{"compound": "NaGaSe2S", "space_group": "Cm", "method": "PET-OMAD-S (machine-learned potential)", "formation energy [eV atom⁻¹]": -0.5}
{"compound": "MgZn4S5", "space_group": "R-3m", "method": "GGA-PBEsol", "isotropic shear modulus μ (Hill approximation) [GPa]": 49.15, "VRH-averaged elastic modulus E [GPa]": 125.6, "elastic stiffness constant C11 [GPa]": 165.0, "elastic stiffness constant C12 [GPa]": 62.45, "elastic stiffness constant C13 [GPa]": 55.93, "elastic stiffness constant C33 [GPa]": 170.8}
{"compound": "CuAl₂ (copper dialuminide)", "space_group": "#65", "method": "HSE", "calculated E_gap [eV]": 0.0, "expt.": "CuAl2 (CuAl2 type, I4/mcm): band gap = 0 eV (a metal, no gap)"}
{"compound": "PdScAs", "space_group": "#216", "method": "vdW-DF-cx", "remark": "without LO-TO splitting", "ω_max(Γ) [cm^-1]": 227}